Calculated properties

r²SCAN run on N2SnSr2Zn (No. 99) finished: formation energy = -0.59 eV per atom
r2SCAN+rVV10 run on GaSbSe2Si (No. 186) finished: volume = 27.5 Å³ per atom
r2SCAN+rVV10 run on Al4NiRb2Si2 (No. 139) finished: formation energy = -0.23 eV per atom
r²SCAN run on Mg11Zn4ScS16 (I4/mmm) finished: volume = 17.5 Å³ per atom
r²SCAN run on Ag7Bi8CsF32 (No. 8), (101) slab finished: surface energy = 0.33 J/m²
r²SCAN run on Cs2H6KLu (No. 225) finished: bulk modulus = 18 GPa
DD-r2SCANH with spin-orbit coupling run on MgMoTeO6 (P21212) finished: excess of the least direct gap over the band gap by DD-r2SCANH = 0.10 eV
DD-RSH-CAM run on magnesium carbonate (MgCO3) (No. 62) finished: calculated band gap by DD-RSH-CAM = 9.63 eV
r2SCAN+rVV10 run on ordered Hf1.5Zr1.5O5Se (No. 14) finished: formation energy = -3.44 eV per atom
r2SCAN+rVV10 run on Lu14Te18Zr (No. 2) finished: density = 8.48 g/cm³, energy above competing phases = 26 meV/atom, cohesive energy = 4.91 eV/atom, states at Fermi level = 0.38 per eV per atom
r2SCAN+rVV10 run on Cs9SbTe3 (No. 221) finished: calculated least direct gap = 0.97 eV
r2SCAN+rVV10 run on HgO6Sb2 (No. 162) finished: density = 7.58 g/cm³, cohesive energy = 3.90 eV/atom
r2SCAN+rVV10 run on BaLaOSSnY (No. 129) finished: shear modulus = 33 GPa, Young's modulus = 83 GPa
r²SCAN run on Ag4Ca5F24Mg5 (No. 14) finished: magnetic moment = 0.00 μB per atom
r2SCAN+rVV10 run on AuI12LiSc6 (No. 148), (11-20) slab finished: adsorption energy of CO by the try's functional = -0.79 eV, length of the adsorbed CO's bond = 1.127 Å
r²SCAN run on Mn3NiSb3 (Pnma) finished: magnetic moment = 1.58 μB per atom